{"formula": "rhombohedral Sb2Te3", "sg": "R-3m, No. 166", "xc": "HSE06", "calculated VBM–CBM gap [eV]": 0.6, "measured": "band gap = 0.3 eV (rhombohedral)"}
{"formula": "Ta2Ga", "sg": "P42/mnm, No. 136", "xc": "r2SCAN", "calculated VBM–CBM gap [eV]": 0.0}
{"formula": "CaLa5Te8", "sg": "I-4, No. 82", "xc": "r2SCAN", "calculated VBM–CBM gap [eV]": 0.0}
{"formula": "TaOs", "sg": "Pmma, No. 51", "xc": "r2SCAN", "calculated VBM–CBM gap [eV]": 0.0, "measured": "TaOs (phase not stated): band gap = 0 eV (a metal, no gap)"}